Simulation summary

At the r2SCAN level, Co2NiB3 (P2_1/m) shows a ρ_calc of 7.54 g/cm^3, a formation energy with respect to competing phases of -7 meV per atom, a cohesion energy of 5.73 eV atom⁻¹ and a DOS at EF of 0.24 per eV per atom.
At the r2SCAN level, Sr2CdGe2O7 (C2/c) shows a ρ_calc of 5.33 g/cm^3 and a cohesion energy of 4.94 eV atom⁻¹.
According to r2SCAN, Zr3WOs3Si2 (P-62m) has a ρ_calc of 11.97 g/cm^3, a cohesion energy of 7.17 eV atom⁻¹ and a DOS at EF of 0.45 per eV per atom.
At the r2SCAN level, Ru2ZrSn (Fm-3m) shows a ρ_calc of 10.28 g/cm^3, a cohesion energy of 6.04 eV atom⁻¹ and a DOS at EF of 0.02 per eV per atom.
At the r2SCAN+rVV10 level, Na3Fe5O8 (P-4) shows a ρ_calc of 3.96 g/cm^3, a formation energy with respect to competing phases of 69 meV per atom and a cohesion energy of 4.83 eV atom⁻¹.
According to r2SCAN, KPd2P2 (I4/mmm) has a ρ_calc of 5.95 g/cm^3, a formation energy with respect to competing phases of 87 meV per atom, a cohesion energy of 3.65 eV atom⁻¹ and a DOS at EF of 0.45 per eV per atom.
According to PBE, Li8MgGe (C2/c) (no spin) has a ρ_calc of 1.42 g/cm^3, a cohesion energy of 1.96 eV atom⁻¹ and a DOS at EF of 0.31 per eV per atom.
According to r2SCAN, MnPdN (P4/mmm) has a ρ_calc of 8.50 g/cm^3, a formation energy with respect to competing phases of 66 meV per atom, a cohesion energy of 4.40 eV atom⁻¹ and a DOS at EF of 0.24 per eV per atom.
At the r2SCAN+rVV10 level, Bi3O4Cl (P4/mmm) shows a ρ_calc of 8.75 g/cm^3, a formation energy with respect to competing phases of -11 meV per atom and a cohesion energy of 3.93 eV atom⁻¹.
According to r2SCAN, Gd3CuO6 (P-1) has a ρ_calc of 7.85 g/cm^3, a formation energy with respect to competing phases of 14 meV per atom and a cohesion energy of 6.27 eV atom⁻¹.
At the r2SCAN+D4 level, Lu2SbS3I3 (P21/m) shows a ρ_calc of 5.21 g/cm^3.
At the r2SCAN level, YPtSn (P-62m) shows a ρ_calc of 10.32 g/cm^3, a cohesion energy of 5.35 eV atom⁻¹ and a DOS at EF of 0.381 per eV per atom.